Task: estimate the PBEsol on HSE06 geometries result for C_O in beta-gallium oxide (charge -1, spin 1/2, on the O site with 3 Ga at a mean 1.87 Å, about Cs symmetry, nucleus: Ga with 1 C at 1.87 Å and 3 O at 1.87 to 1.91 Å, 1.87 Å from the atom with the most spin, mean of 2 alike) (remark: the isotropic part lacks core polarization).
Answer: isotropic hyperfine parameter a(⁶⁹Ga) -170 MHz and dipolar hyperfine coupling T(⁶⁹Ga) (A∥ = A_iso + 2T) 7.08 MHz

Task: estimate the r²SCAN result for substitutional Mn on the Ni site at the coincidence-site-lattice interface between Si-terminated NiSi₂(111) and Ti-terminated TiN(111) (most stable site, solute coverage 1 atom per 0.88 nm², 7:12 coincidence cell, 10.9° rotation, TiN strained -2.8% and -2.8%) (remark: an idealized interface, with no sites tried inside the TiN).
Answer: distance from the Mn solute to the nearest Si atom 2.28 Å, distance from the Mn solute to the nearest Ti atom 3.08 Å, Bader charge of the Mn solute -0.45 e, Hirshfeld-projected local moment on the Mn impurity atom 0.52 Bohr magnetons and Voronoi volume of the Mn solute 11.7 Å^3

Task: estimate the binary-encounter-Bethe (BEB) theory on Hartree-Fock orbitals with an ωB97M-V threshold result for gaseous SiCl(NH3) (name: amminechlorosilicon) (remark: this method missed its lab check).
Answer: maximum total EI cross section 10.8 Å²

Q: What does DD-RSH-CAM give for C on Te's site in Mg3CdTe4 in P-43m (an ordered alloy) (remark: this charge state isn't settled)?
A: The nearest-neighbour C–Te distance, charge state +3 is 2.16 Å, the off-center distance of the C dopant, charge state +3 is 2.08 Å, the nearest-neighbour C–Te distance, charge state +2 is 2.05 Å, the off-center distance of the C dopant, charge state +2 is 1.37 Å, the nearest-neighbour C–Te distance, charge state +1 is 2.16 Å and the off-center distance of the C dopant, charge state +1 is 1.32 Å.

Task: estimate the HSE06 on r2SCAN geometries result for an O atom (bonded to 4 In at 2.07 to 2.32 Å) in amorphous ternary oxide containing indium and gallium in a mole ratio of 2 to 1 (quenched sample no. 4, free of defects) (remark: such values missed their lab check; a learned potential made the glass).
Answer: ¹⁷O quadrupole coupling constant (C_Q) -2.67 MHz

Q: What does PBEsol on HSE06 geometries give for Al on Zr's site next to Ga on Zr's site in monoclinic ZrO2 in P21/c (charge -1, spin 1/2, about C1 symmetry, nucleus: Al with 6 O at 1.88 to 2.04 Å, part of the defect, 1.94 Å from the atom with the most spin) (remark: this charge is never the stable one; the isotropic part lacks core polarization)?
A: The ²⁷Al isotropic hyperfine coupling constant is -21.2 MHz and the axial part b of the aluminum-27 hyperfine interaction (A∥ = A_iso + 2b) is 0.83 MHz.

Task: estimate the GGA-PBEsol result for a periodically ordered alloy containing 1 W_Ti per 8 Ti lattice sites in TiN (titanium nitride) in Fm3̄m (neutral Ti7WN8 cell of symmetry Fm-3m, in tension along [100], other stresses relaxed).
Answer: true stress at 1% elongation 6.07 GPa, true stress at 2.5% elongation 13.8 GPa, true stress at 5% elongation 23.7 GPa, true stress at 7.5% elongation 30.2 GPa, true stress at 10% elongation 33.7 GPa and true stress at 12.5% elongation 35.2 GPa

Task: estimate the r2SCAN ΔSCF on r2SCAN+rVV10 geometries result for a surface Al atom (bonded to 6 Al, and to N of the adsorbate; 0.7 Å above the adsorbate-free surface's top heavy atom) beside intact adsorbed SiMe2(NMe2)2 on bare Al(111) (coverage 0.91 per nm²) (remark: its lab check passed, but had no case like this).
Answer: binding energy of the Al 2p3/2 photoemission line (zero at the Fermi level, calibrated using one measured line) 73.13 eV, aluminum 2p3/2 core-electron binding energy shift (ΔCEBE) from the same level in the substrate 0.48 eV, Al 2p3/2 XPS shift due to initial-state effects, measured from the substrate's own peak 0.56 eV and final-state term of ΔE_B(Al 2p3/2) relative to the substrate peak -0.08 eV

Task: estimate the r2SCAN ΔSCF on r2SCAN+rVV10 geometries result for a surface N atom (bonded to 3 Ga, and to Mg of the adsorbate; level with the adsorbate-free surface's top heavy atom) beside intact adsorbed MgCp2 on clean GaN(101̄0) surface (surface coverage 1.01 nm⁻²) (remark: its lab check passed, but had no case like this; partly dissociated, with a bond stretched by over 18%).
Answer: N 1s BE (vs. E_vac of the adsorbate-free surface, one-point calibration to experiment) 401.33 eV, nitrogen 1s core-electron binding energy shift (ΔCEBE) from the same level in the substrate -0.46 eV, N 1s XPS shift due to initial-state effects, measured from the substrate's own peak -0.58 eV and final-state term of ΔE_B(N 1s) relative to the substrate peak 0.12 eV

Q: What does ωB97X-D3(BJ) give for gaseous VH(OEt)3 (name: triethoxohydridovanadium)?
A: The Hirshfeld charge on V is 0.49 e, the Hirshfeld atomic charge of the terminal H on the V centre is -0.13 e, the least positive Hirshfeld charge on one ethoxo ligand is -0.16 e, the most positive Hirshfeld charge on one ethoxo ligand is -0.11 e, the V Hirshfeld spin population is 0.95 and the Hirshfeld spin population of the monatomic H ligand on the central V is 0.00.

Q: What does LC-ωPBE-D3(BJ)/SMD//B3LYP-D4 give for the cleavage of the Si–O bond by H₃PO₄ in water for the Si(OH)₂F-OSi(OH)₃ cluster model of SiO₂ (microsolvated by 2 extra waters, 1 mol/L etchant, associative route) (remark: this method missed its lab check)?
A: The ΔG(separated reactants → reactant complex) at 25 °C is -2.9 kJ mol⁻¹, the ΔG of TS1 for Si-O bond formation at 25 °C with respect to the separate reactants is 29.8 kJ mol⁻¹, the relative Gibbs energy of the intermediate adduct (25 °C, separated reactants taken as zero) is 22.0 kJ mol⁻¹, the Gibbs free energy of TS2 (Si–O bond cleavage with H transfer) relative to the separated reactants at 25 °C is 44.7 kJ mol⁻¹ and the Gibbs energy ΔG of the post-reactive complex relative to the reactants at infinite separation (25 °C) is 19.1 kJ mol⁻¹.

Task: estimate the detailed balance with unit sticking on rev-vdW-DF2 result for CH3NC(CH3)NCH2 adsorbed on Cu(111) (remark: this method missed its lab check on binding energies).
Answer: log10 of the desorption rate constant in s⁻¹ at 200 °C 2.7, log10 of the desorption rate constant in s⁻¹ at 300 °C 5.4 and log10 of the desorption rate constant in s⁻¹ at 400 °C 7.3

Q: What does r²SCAN give for an O atom (bonded to 3 In at 2.04 to 2.11 Å) in amorphous phase of In-Ga-Zn-O with 10:1:1 cation stoichiometry (quenched sample no. 6, free of defects) (remark: such values missed their lab check; a learned potential made the glass)?
A: The ¹⁷O quadrupole coupling constant (C_Q) is 5.53 MHz and the EFG asymmetry parameter η is 0.32.

Task: estimate the harmonic transition-state theory on r2SCAN+rVV10//rev-vdW-DF2 result for the reaction Al(acac)Cl2* → AlCl2* + acac* on Al-terminated NiAl(100) (acac: acetylacetonate) (remark: the same calculation in rev-vdW-DF2 missed its lab check on barriers; DFT didn't follow the whole path).
Answer: log10 k_b (s⁻¹ per site, unit coverages) at 300 °C 10.2 and base-10 logarithm of the reactive sticking coefficient at 300 °C 0.0

Q: What does LDA on r2SCAN+rVV10 geometries give for a free-standing (001) slab of polar orthorhombic (Pca21) Hf₀.₅Zr₀.₅O₂ with 6 cation layers (polar along c, Hf and Zr alternating plane by plane, 1×2 supercell, 2 OH⁻ added to the positive end and 2 H⁺ added to the negative end of the polarization, 2 In replacing Hf and 1 missing O per 53 Å² cell, dopants placed in the outermost cation layer at the negative end) (remark: not checked against measurements; includes a lasting rearrangement of the host)?
A: The In incorporation energy per In (bixbyite In₂O₃ in, monoclinic HfO₂ out) is -0.348 eV per In.

Q: What does r2SCAN+rVV10 on rev-vdW-DF2 geometries give for an ordered monolayer of the alcohol C8H18O (R-OH → RO* + ½ H2, R = octyl) on (111) face of bare rhodium (remark: not checked against measurements; a small difference, which magnifies errors)?
A: The grafting energy per additional molecule between grafting densities of 4.02 and 4.60 nm⁻² (negative = favourable) is -0.6 eV and the grafting energy per additional molecule between grafting densities of 4.60 and 5.36 nm⁻² (negative = favourable) is -0.1 eV.

Task: estimate the r2SCAN+rVV10 result for a tetragonal BaTiO₃(001) thin film (space group P4mm) with platinum (001) top and bottom electrodes shorted together (17 cation planes thick, ending in TiO2, fcc Pt strained to fit the film, abrupt single-domain model, with Sn in place of all the outermost cations at its top interface, polarized toward the top interface, at the interface that the polarization points away from) (remark: not checked against measurements).
Answer: film–electrode spacing, measured from the outermost cations to the first electrode plane 2.18 Å, buckling of the first electrode layer 0.00 Å, Bader charge per unit area of the electrode half nearer the interface 0.62 e/nm², average atoms-in-molecules (AIM) charge q(O) of the film's outermost oxygen -1.14 e and max. height of film O above the film's terminating cation layer 0.08 Å

Q: What does ωB97M-V//ωB97X-D3(BJ) give for the gas-phase dissociative ionization e⁻ + Sb(SiMe3)Cl2 → Sb(SiMe3)Cl + Cl⁺ + 2 e⁻ (remark: not checked against measurements)?
A: The minimum energy thermochemically required for the reaction at 0 K is 16.33 eV.

Task: estimate the r2SCAN+rVV10//rev-vdW-DF2 result for N₂O* → N₂* + O*, Ru(0001), 1.9 chd nm⁻² precoverage (1.59 nm² cell, chd: 1,3-cyclohexadiene) (remark: the same calculation in rev-vdW-DF2 missed its lab check on clean surfaces' barriers).
Answer: E_a from the adsorbed reactant 0.33 eV, activation barrier for the back reaction starting from separately adsorbed products 2.89 eV and E_TS relative to the gas-phase reactant -1.50 eV

Q: What does GGA-PBEsol give for the band of the antisymmetric Si-C stretch of CH3 bonded to Si (mixed with the rock of CH3 bonded to Si; the lower in wavenumber of 2 such; one mode per cell) at the reacting site after the step N-H* + SiMe2(NMe2)2 → N-SiMe2(NMe2)* + HNMe2 on β-Si₃N₄(0001) surface terminated with 6.0 NH₂ and 6.0 NH per nm² (lateral cell size 1.5 nm²) (remark: such values missed their lab check in r2SCAN+rVV10; the product may have lower forms)?
A: The harm. freq. is 652 cm^-1.

Task: estimate the HSE06 at r2SCAN's lattice result for the (V_Si–S_C) defect complex in 4H-silicon carbide (-1 charge state in 4H, slightly distorted from Cs to C1 symmetry).
Answer: average distance between the defect S atom and 3 neighboring Si atoms 2.174 Å

Task: estimate the G0W0@ωB97X-D3(BJ)//ωB97X-D3(BJ) result for gaseous SiH(NMe2)2 (name: bis(dimethylamido)hydridosilicon) (remark: not checked against measurements).
Answer: binding energy of occupied level 7 counted down from the HOMO, degenerate levels counted once 12.3 eV, binding energy of occupied level 8 counted down from the HOMO, degenerate levels counted once 12.4 eV, binding energy of occupied level 9 counted down from the HOMO, degenerate levels counted once 13.2 eV, binding energy of occupied level 10 counted down from the HOMO, degenerate levels counted once 13.9 eV, binding energy of occupied level 11 counted down from the HOMO, degenerate levels counted once 14.1 eV and binding energy of occupied level 12 counted down from the HOMO, degenerate levels counted once 15.1 eV

Q: What does r2SCAN+rVV10 give for an unsupported 6-cation-layer ZrO₂ (101) slab cleaved from the tetragonal P42/nmc phase (Miller indices referred to the 3.6 × 3.6 × 5.2 Å cell, 2 H₂O per face, 2 Gd_Zr + 1 V_O per 45 Å² surface cell, dopants in the middle layers) (remark: not checked against measurements; sensitive to the arrangement of H)?
A: The absolute change in vacuum-level offset upon doping is 0.38 eV.

Q: What does ωB97X-D3(BJ) give for the reactant complex (RC) of the protolysis Ta(CH₃)₃Cl₂(g) + N₂H₄(g) → Ta(NH₂NH)(CH₃)₃Cl(g) + HCl(g) (S = 0)?
A: The scissile Ta–Cl bond distance is 2.47 Å, the tantalum-chlorine bond order from Mayer analysis for the bond that the reaction breaks is 0.78, the scissile H–N bond distance is 1.01 Å, the hydrogen-nitrogen bond order from Mayer analysis for the bond that the reaction breaks is 0.94, the separation of the tantalum and nitrogen atoms between which the reaction forms a bond is 2.32 Å and the Mayer bond order (MBO) of the Ta–N bond created during the reaction is 0.75.